| Crystal | Space group | Functional | Result |
|---|---|---|---|
| TlAgNpBr6 | P-31c, no. 163 | r2SCAN+U | modulus of the Np atomic spin moment with SO coupling 2.85 Bohr magnetons; net spin magnetisation including spin-orbit coupling 2.88 μB per formula unit |
| CuMg2IrO6 | P1, no. 1 | r²SCAN | modulus of the Cu atomic spin moment with SO coupling 0.63 Bohr magnetons; modulus of the Ir atomic spin moment with SO coupling 0.84 Bohr magnetons |